1. extra scandium atom in fluorosilicate glass (SiOF) with F content of 7%, charge +2 e, most stable site in each amorphous cell, cell-averaged: DFT (r2SCAN) (remark: this method missed its lab check; the glass is a bond-switching model) separation of the scandium atom from its closest neighbor 2.21 Å